- monoclinic HfO2 [P21/c], Zr on Hf's site next to a vacancy of O, charge +1, spin 1/2, on the O site with 3 Hf at a mean 2.08 Å, about C1 symmetry, nucleus: O with 3 Hf at 2.06 to 2.10 Å, 3.62 Å from the atom with the most spin: PBEsol on HSE06 geometries isotropic hyperfine interaction with the oxygen-17 nucleus -9.06 MHz, axial component of the ¹⁷O hyperfine tensor, (A∥ − A_iso)/2 -2.60 MHz, ¹⁷O quadrupole coupling constant 0.75 MHz, net spin within the atom's Voronoi cell 0.041 electrons
- theta-aluminum(III) oxide, H_i-H_i associate, charge +1, spin 1/2, about C1 symmetry, nucleus: O with 3 Al at 1.77 to 1.87 Å, 2.19 Å from the atom with the most spin: HSE06 (remark: this charge is never the stable one) isotropic hyperfine interaction with the oxygen-17 nucleus -40.5 MHz, axial component of the ¹⁷O hyperfine tensor, (A∥ − A_iso)/2 -7.87 MHz, ¹⁷O quadrupole coupling constant 2.95 MHz, ηQ 0.11, net spin within the atom's Voronoi cell 0.044 electrons, PAW-sphere s spin population of the atom 0.005 electrons
- monoclinic ZrO2 [P21/c], Ca on Zr's site next to Ta on Zr's site, charge 0, spin 1/2, about C1 symmetry, nucleus: O with 3 Zr at 2.06 to 2.23 Å, 2.61 Å from the atom with the most spin: PBEsol on HSE06 geometries (remark: this charge is never the stable one) isotropic hyperfine interaction with the oxygen-17 nucleus -10.1 MHz, axial component of the ¹⁷O hyperfine tensor, (A∥ − A_iso)/2 -16.2 MHz, ¹⁷O quadrupole coupling constant -1.94 MHz, net spin within the atom's Voronoi cell 0.104 electrons